Computed values

When KLi$_2$Sb (Amm2, no. 38) is calculated with PBEsol (remark: doubtful), the orientationally averaged effective hole mass (harmonic average) is 0.414 m₀.
When Rb2TaNbO6 (Imm2) is calculated with r2SCAN (remark: doubtful), the orientationally averaged effective hole mass (harmonic average) is 1.671 m₀.
We ran r2SCAN on ZnTl$_2$Se$_4$ (I$\bar{4}$2m, no. 121) and found that its orientationally averaged effective hole mass (harmonic average) is 0.148 m₀.
We ran r2SCAN on RbTlSn2Cl6 (R3) (remark: doubtful: it relaxed to a cell whose proportions differ from the given one's by over 8%) and found that its orientationally averaged effective hole mass (harmonic average) is 1.383 m₀, its Voigt–Reuss–Hill shear modulus is 1.93 GPa, its Young's modulus (Voigt–Reuss–Hill average) is 5.42 GPa, its C$_{11}$ is 17.70 GPa and its C$_{12}$ is 13.17 GPa.
We ran PBEsol on KHSe (Ama2, no. 40) (remark: doubtful) and found that its orientationally averaged effective hole mass (harmonic average) is 2.490 m₀.
When Li$_3$ClI$_2$ (Imm2, no. 44) is calculated with PBEsol, the orientationally averaged effective hole mass (harmonic average) is 1.050 m₀, the Voigt–Reuss–Hill shear modulus is 5.90 GPa, the Young's modulus (Voigt–Reuss–Hill average) is 16.00 GPa, the polycrystalline Poisson's ratio ν (Hill average) is 0.356 and the speed of sound (longitudinal, polycrystalline) is 2.904 km/s.
When ordered HfGe$_{0.5}$Si$_{0.5}$O$_4$ (C2/m, no. 12) is calculated with r²SCAN+rVV10, the orientationally averaged effective hole mass (harmonic average) is 1.749 m₀.
When half-Heusler HfNiPb is calculated with rSCAN, the orientationally averaged effective hole mass (harmonic average) is 0.427 m₀.
When CuGaSiSe$_4$ (I$\bar{4}$, no. 82) is calculated with PBEsol, the orientationally averaged effective hole mass (harmonic average) is 0.341 m₀, the Voigt–Reuss–Hill shear modulus is 25.98 GPa, the Young's modulus (Voigt–Reuss–Hill average) is 65.15 GPa, the C$_{11}$ is 67.90 GPa and the C$_{12}$ is 23.36 GPa.
We ran LDA on ordered Ba$_{0.5}$Sr$_{0.5}$CaOSe (P3m1, no. 156) and found that its orientationally averaged effective hole mass (harmonic average) is 1.215 m₀.
We ran r²SCAN+rVV10 on Nb$_2$RuNiSn$_2$ (I$\bar{4}$2d, no. 122) and found that its orientationally averaged effective hole mass (harmonic average) is 0.453 m₀.
When ordered Ga$_{0.25}$Al$_{0.75}$As$_{0.75}$Sb$_{0.25}$ (P3m1, no. 156) is calculated with r2SCAN, the orientationally averaged effective hole mass (harmonic average) is 0.262 m₀.
We ran MVS on Al5P3As2 (Imm2) and found that its orientationally averaged effective hole mass (harmonic average) is 0.447 m₀.
We ran r2SCAN on SrAl2Te2Se2 (Pnc2) and found that its orientationally averaged effective hole mass (harmonic average) is 0.711 m₀, its Voigt–Reuss–Hill shear modulus is 17.07 GPa, its Young's modulus (Voigt–Reuss–Hill average) is 42.65 GPa, its highest Γ-point phonon frequency of the simulation cell is 408.7 cm-1, its alloy formation enthalpy from the P4/nbm parent compounds SrAl$_2$Te$_4$ and SrAl$_2$Se$_4$ is 21.53 meV/atom and its polycrystalline Poisson's ratio ν (Hill average) is 0.250.
When LaIn2BiS4 (P2/m) is calculated with LMBJ, the orientationally averaged effective hole mass (harmonic average) is 0.548 m₀.
We ran LDA on Al$_2$SSe$_2$ (Cc, no. 9) and found that its orientationally averaged effective hole mass (harmonic average) is 1.567 m₀.
When RbAuSeTe$_2$ (C2/c, no. 15) is calculated with PBEsol, the orientationally averaged effective hole mass (harmonic average) is 0.465 m₀, the Voigt–Reuss–Hill shear modulus is 5.82 GPa, the Young's modulus (Voigt–Reuss–Hill average) is 15.65 GPa, the polycrystalline Poisson's ratio ν (Hill average) is 0.344 and the speed of sound (longitudinal, polycrystalline) is 1.991 km/s.
We ran r²SCAN+D3(BJ) on K2Pd3Se4 (Fmmm) and found that its orientationally averaged effective hole mass (harmonic average) is 0.678 m₀.
We ran TM on ordered NaAl$_{0.5}$Ga$_{0.5}$Se$_2$ (I$\bar{4}$2m, no. 121) (remark: doubtful) and found that its orientationally averaged effective hole mass (harmonic average) is 0.636 m₀.
We ran BEEF-vdW on K$_2$CoO$_2$F (P$\bar{3}$m1, no. 164) (remark: doubtful) and found that its orientationally averaged effective hole mass (harmonic average) is 7.965 m₀.
We ran r²SCAN+D3(BJ) on Li2YScI8 (C2/m) (remark: doubtful) and found that its orientationally averaged effective hole mass (harmonic average) is 0.954 m₀.
We ran MS-PBEl on Mg$_4$Sb$_2$O (I4/mmm, no. 139) and found that its orientationally averaged effective hole mass (harmonic average) is 0.331 m₀.
We ran PBEsol on SrCaMgAsSb (Cmc2$_1$, no. 36) (remark: doubtful: two programs disagree under PBEsol) and found that its orientationally averaged effective hole mass (harmonic average) is 1.020 m₀.
We ran rev-vdW-DF2 on K6Cu2IBr3 (C2) (remark: doubtful) and found that its orientationally averaged effective hole mass (harmonic average) is 4.753 m₀.